Within HISS + transition-state theory with r²SCAN prefactors, hydrogen interstitial in a-InGaZnO4 (sample mean) (remark: a learned potential made the glass; the activation energy is too high, to judge by measurements) is found to have a common logarithm of the defect's diffusion coefficient in cm² s⁻¹, charge state +1, 100 °C of -20.2, a common logarithm of the defect's diffusion coefficient in cm² s⁻¹, charge state +1, 200 °C of -16.2, a common logarithm of the defect's diffusion coefficient in cm² s⁻¹, charge state +1, 300 °C of -13.6 and a common logarithm of the defect's diffusion coefficient in cm² s⁻¹, charge state +1, 400 °C of -11.8. Within r²SCAN+rVV10, the reaction Si-Si + H2O → Si-OH + H-Si of one molecule with one Si-Si bond in amorphous hydrogenated silicon with 10 at.% hydrogen content (simulated as H12Si108) (at one representative 2.34 Å bond, attacked Si coordinated to 4 Si, leaving Si coordinated to 4 Si at 106°, 106° and 109° to that bond) (remark: this method missed its lab check on reaction energies; a learned potential made the glass; other bonds change too; some cells of the glass have a lower form) is found to have an overall reaction energy from the free gas molecule and guest-free glass to the product (negative if downhill) of 1.45 eV. Within r²SCAN + transition-state theory with a kT/h prefactor, near-interface oxygen vacancy in a-HfO2/a-InGaZn4O7 (2.0 Å into the amorphous InGaZn4O7 from interface 2, total charge +1, reaction: H in the O vacancy → the vacancy + H on a nearby anion) (remark: one path at one site in one model; may include a change elsewhere in the stack; not checked against measurements) is found to have a log₁₀ of the forward reaction rate (s⁻¹) including zero-point energy at 125 °C of -9.3, a log₁₀ of the forward reaction rate (s⁻¹) including zero-point energy at 400 °C of 0.0, a log10(k_rev/s⁻¹) with zero-point energy correction at 125 °C of -3.8 and a log10(k_rev/s⁻¹) with zero-point energy correction at 400 °C of 3.2. the gas-phase reaction Te(NMe2)2 → TeH(NMe2) + MeN=CH2 was studied in PBE0-D3(BJ) (remark: not checked against measurements), where its heat of reaction at 298 K (ΔH, negative if exothermic) equals 79.9 kJ mol⁻¹ and its reaction entropy at 298 K and 1 bar equals 177 J/(mol K). Within DD-RSH-CAM, interstitial W in As2Se3 (C2/m) (remark: a lower state may be missing; a charge may not be stable; this method missed its lab check on levels) is found to have an E_ZPL (hole capture, initial charge +1) of 0.55 eV, a reorganisation energy λ for hole capture by a centre of charge +1 of 0.42 eV, a ⟨ħω⟩ (h⁺ capture, initial q = +1) of 11 meV, a lower limit on the Huang–Rhys factor for hole capture by a center of charge +1 of 39.3 and a classical activation energy for non-radiative capture of a hole by the defect with charge +1 of 0.01 eV. Within LDA on r²SCAN+rVV10 geometries, a short-circuited Mo(110)/Hf0.5Zr0.5O2(001)/Mo(110) capacitor with a polar Pca2_1 film (8 cation layers thick, ordered alloy, bcc Mo strained to match the film, abrupt interfaces, single domain, polarization relative to cubic fluorite, 1/2 extra F per outermost cation at the top interface, P pointing away from that interface) (remark: not checked against measurements) is found to have a change in the top electron barrier on going from the stoichiometric to the off-stoichiometric interface of -0.21 eV. F on O's site in amorphous In-Zn oxide (In:Zn = 1:2) (at an O site originally bonded to Zn at 2.02 Å, In at 2.09 Å, In at 2.13 Å, Zn at 2.22 Å) was studied in HSE (remark: a learned potential made the glass; not checked against measurements; one site in one model; may include the glass's own relaxation; the ion has left its site, so it's more like an interstitial near a neutral vacancy), where its trap depth E_c − E_t (-1/+1) equals -0.21 eV. Within r²SCAN, interstitial Ir in wurtzite GaN (P63mc) (net spin 1 μB at charge 0 and 0 μB at charge -1) (remark: such barriers missed their lab check, and real ones can be far lower) is found to have a classical electron trapping barrier from configuration-coordinate potential energy curves, defect charge 0 before capture of 0.02 eV, a Marcus-theory energy barrier to electron capture, initial charge 0 of 0.02 eV and a Marcus activation energy for hole capture by the defect in charge state -1 of 1.00 eV. Within rev-vdW-DF2, the surface reaction Al(N(CH3)2)F(ads) → Al(N(CH3)2)(ads) + F(ads) on RhAl(110) with Al/Rh termination is found to have a r(Al···F) of the scissile bond in the transition structure of 2.56 Å, a ν_imag of the transition state (magnitude, slab frozen) of 130 1/cm, a Bader charge on the adsorbate in the transition state (net) of 0.14 e and a zero-point energy correction to the forward activation energy of -0.04 eV. an adlayer of chd on Al-terminated RuAl(100) (1.61 nm² cell, chd: 1,3-cyclohexadiene) was studied in rev-vdW-DF2 (remark: not checked against measurements; a forced packing, past saturation), where its mean energy of adsorption per adsorbed species at 3.1 nm⁻² (more negative = stronger binding, zero = unbound) equals -1.26 eV, its mean energy of adsorption per adsorbed species at 4.3 nm⁻² (more negative = stronger binding, zero = unbound) equals -0.45 eV, its mean energy of adsorption per adsorbed species at 5.0 nm⁻² (more negative = stronger binding, zero = unbound) equals -0.04 eV and its mean energy of adsorption per adsorbed species at 5.6 nm⁻² (more negative = stronger binding, zero = unbound) equals 0.37 eV. near-interface oxygen vacancy in a-SiO2/a-InGaZnO4 (6.4 Å into the amorphous InGaZnO4 from interface 1, total charge 0, reaction: the O vacancy + H2 → 2 H on its cations) was studied in RPBE (remark: one path at one site in one model; may include a change elsewhere in the stack; not checked against measurements), where its transition-state energy relative to the isolated neutral site and gas-phase H2 equals 1.90 eV and its final-state energy, E_FS, with the bare neutral site and H2 in the gas phase as the energy zero equals 0.95 eV. the gas-phase dissociative electron attachment e⁻ + AlEtCl2 → AlEtCl + Cl⁻ was studied in PBE0-D3(BJ)//ωB97X-D3(BJ) (remark: not checked against measurements), where its 0 K thermochemical threshold energy equals 1.44 eV. Within r²SCAN, an As-for-O substitution in monoclinic hafnium dioxide (P21/c, No. 14) (ground-state configuration in each charge state) (remark: not checked against measurements) is found to have a minimum eigenvalue of the elastic dipole tensor P(q = -1), electron chemical potential at the VBM (positive for a defect that expands the host) of -0.5 eV, a middle principal elastic dipole moment at charge -1, Fermi level at VBM (sign convention: positive expands the crystal) of 13.8 eV and a most positive principal value of the elastic dipole tensor for charge state -1, Fermi level pinned at the VBM (positive for an expansive defect) of 29.7 eV. Br in place of one Si atom 4.4 Å below the Si-terminated tetragonal WSi2(112) surface was studied in rev-vdW-DF2, where its Δz of Br from the topmost clean-surface atoms (positive outward) equals -4.32 Å, its off-site relaxation distance of bromine equals 0.09 Å, its nearest Br–W separation equals 2.55 Å, its nearest Br–Si separation equals 2.73 Å, its Bader effective charge of Br equals -0.52 e and its maximal displacement magnitude among host atoms equals 0.30 Å. (cyclopentadienyl)tris(dimethylamido)hafnium adsorbed on a full inhibitor layer of 2,2,6,6-tetramethyl-3,5-heptanedione (enol) (bound by Hthd → C11H19O2* + ½ H2; 1.9 per nm²), less one molecule per cell, on bare Ru(0001) surface (cell footprint 1.57 nm²) was studied in rev-vdW-DF2//r²SCAN+rVV10 (remark: not checked against measurements), where its energy change on adsorption of the intact molecule (negative if bound) equals -1.85 eV. the post-reaction complex for the gas-phase ligand metathesis ZrF4 + Al(CH3)2Cl → ZrClF3 + Al(CH3)2F (spin multiplicity 1) was studied in ωB97X-D3(BJ), where its zirconium–fluorine distance for the bond that the reaction cleaves equals 2.13 Å, its Zr-F MBO (bond broken on reaction) equals 0.41, its aluminum–chlorine distance for the bond that the reaction cleaves equals 4.39 Å, its Al-Cl MBO (bond broken on reaction) equals 0.00, its r_Zr–Cl (bond formed during the reaction) equals 2.33 Å and its Zr-Cl Mayer bond order (bond formed by the reaction) equals 1.10. Within GGA-PBEsol, zb-Al0.75Sc0.25N:In with In on 16.7% of cation sites (zero stress, one Al28Sc12In8N48 special quasirandom structure (SQS)) (remark: not checked against measurements) is found to have a lattice constant a of 4.590 Å. Within HSE06 on r²SCAN+rVV10 geometries, (La, F)-codoped Pbcn HfO2 with 3.12% of the cations replaced by La and 1.56% of the anions by F (zero stress, one Hf31LaO63F special quasirandom structure (SQS)) (remark: not checked against measurements) is found to have a relative energy (polar Pca2_1 phase = 0) of -6.8 meV per formula unit. Within PBEsol ΔSCF on r²SCAN geometries, antisite O on the N sublattice in orthorhombic disilicon dinitride oxide (Si2N2O) (Cmc21, No. 36) (charge -1, atom: O with 2 Si at 1.59 to 1.70 Å, part of the defect) (remark: such values missed their lab check) is found to have an O 1s core-electron binding energy shift (ΔCEBE) relative to the pristine lattice of -1.77 eV. Ni(CO)3(ads) → Ni(CO)2(ads) + CO(ads) on NiSi2(111) with Si termination was studied in r²SCAN+rVV10//rev-vdW-DF2 (remark: the same calculation in rev-vdW-DF2 missed its lab check; the saddle has no imaginary mode on a rigid slab; the top lies below the separated reactants or products), where its activation energy from the adsorbed reactant equals 0.36 eV. Within r²SCAN+rVV10, (Li, Ta)-codoped w-AlN with Li on 12.5% and Ta on 12.5% of cation sites (zero stress, one Al36Li6Ta6N48 special quasirandom structure (SQS)) (remark: the gap is narrow, which makes responses unsure) is found to have a mean Z*_⊥(N), perpendicular to c of -2.60 e and an average Born effective charge of N along the c axis of -2.89 e. A loss peak (mostly the Si-H stretch of SiH bonded to three Si) in the infrared difference spectrum (after less before, reacting groups only, field normal to the surface, 20 cm-1 line width) of the step N-H* + HfCl4 → N-HfCl3* + HCl on 2×1-reconstructed (100) face of silicon with each row consisting of identically oriented NH2–Si–Si–H dimers (cell covering 1.2 square nanometres) was studied in r²SCAN+rVV10 (remark: the product may have lower forms), where its harm. freq. equals 2127 1/cm. Within scalar-relativistic LDA, a single gas-phase pair of neutral Be and Cs atoms (lowest-energy state found, zero impact parameter, as a function of c.m. collision energy) (remark: not checked against measurements) is found to have a distance of closest approach at 1000 eV of 0.3829 Å and a distance of closest approach at 3000 eV of 0.2376 Å. Within r²SCAN, an O atom (neighbours Zn at 1.94 Å (which has 4 O), Zn at 2.00 Å (4 O), Zn at 2.02 Å (4 O), Zn at 2.15 Å (5 O); 2.38 Å from the defect) with the most spin in its sphere at interstitial H (charge 0; as H on metal; nearest metals Zn at 1.7 Å, Zn at 1.7 Å, Zn at 2.6 Å, Zn at 3.3 Å and Ga at 3.4 Å) in a-InGaZnO (In:Ga:Zn = 1:3:6) (remark: a learned potential made the glass; the structure isn't a minimum in HSE06; this form is never the stable one in HSE06) is found to have an A_iso(¹⁷O) of -41.0 MHz, a smallest-magnitude principal component of the oxygen-17 hyperfine interaction of 6.0 MHz, an oxygen-17 principal hyperfine parameter A of intermediate magnitude of 6.0 MHz and a ¹⁷O hyperfine principal value (largest in magnitude) of -136 MHz.